Simulation summary

formula  symmetry  system  lab value  theory  remark  result
monoclinic FeSeO  No. 14  +2.4% biaxial strain in the (100) plane  -  PBEsol  -  V/N 12.1 A^3/atom
Zr2CoNi  Amm2  -  -  vdW-DF3-opt1  -  mean density of states in a window of roughly ±0.2 eV centred on E_F 0.844 states/eV per atom; avg. Fermi velocity v_F 3.033 10⁵ m/s
Heusler Mn2VAl  Fm-3m  -  a = 5.932 Å (L2_1)  PBEsol  doubtful  cell length a 5.740 Å; ρ_calc 6.596 g/cc; mean nearest-neighbour (NN) spacing 2.485 Å
tetragonal V₂Ta₅  No. 139  -  -  MACE-MPA-0 (machine-learned potential)  -  G_Hill 19.93 GPa; E_VRH 57.82 GPa; stiffness matrix element C11 257.0 GPa; stiffness matrix element C12 176.1 GPa; stiffness matrix element C13 154.2 GPa; stiffness matrix element C33 261.8 GPa
hexagonal Y₃Mn₂In₃  No. 189  -  -  SevenNet-l3i5 (machine-learned potential)  doubtful: it relaxed to a cell whose proportions differ from the given one's by over 8%  stiffness matrix element C44 30.58 GPa; isotropic Poisson ratio (VRH) 0.347; longitudinal sound velocity v_l (polycrystalline) 3.573 km s⁻¹; transverse elastic wave velocity in the polycrystal 1.729 km s⁻¹; elastic Debye temperature θ_D 200.3 K
C8H8OS2  P-1  +0.5% biaxial strain in the (001) plane  -  rVV10  doubtful  harmonic mean of the directional hole effective masses 4.470 mₑ
triclinic Na₂Mo₂O₇  No. 2  -  Na2Mo2O7 (orthorhombic, Cmce): formation enthalpy = -2361 kJ/mol, or -2.2246 eV/atom (298 K)  HSE06  -  enthalpy of formation -2.00 eV/atom
tetragonal TiPt₂Al  No. 123  -3% biaxial strain in the (001) plane, other dimensions held  -  SCAN  -  mean density of states in a window of roughly ±0.2 eV centred on E_F 0.454 states/eV per atom; avg. Fermi velocity v_F 4.719 10⁵ m/s; total energy per atom referenced to zero strain 38.87 meV per atom; direction-averaged in-plane stress σ_ip (positive for tension) -16.64 GPa
cubic YCdAl₄  No. 216  -  -  AM05  -  computed energy band gap 0.00 eV
Pd8Li  I4/mmm  -  -  MACE-MPA-0 (machine-learned potential)  without LO-TO splitting  highest phonon wavenumber at q = 0 (without LO–TO splitting) 315 cm-1
tetragonal CoPd₂Zn  No. 99  -  -  mBEEF  -  computed energy band gap 0.00 eV
tetragonal Ti₄Mn₃Fe  No. 123  +2% biaxial strain in the (100) plane  -  r2SCAN  -  unit-cell edge length c 12.10 Å; ρ_calc 6.439 g/cc; mean nearest-neighbour (NN) spacing 2.583 Å; minimum first-shell coordination distance d_min of Mn 2.579 Å; maximum distance from Mn to its first-shell neighbors 2.592 Å; strain perpendicular to the (100) plane -1.256 %